Calculated properties

TaNbO5 (Pmc21)
functional: PBEsol
mean distance from Nb to its 5 nearest neighbours: 1.921 Å

Ta₂NbVO₁₀ (Pm)
functional: PBE
mean distance from Nb to its 5 nearest neighbours: 1.935 Å
mean distance from V to its 5 nearest neighbours: 1.825 Å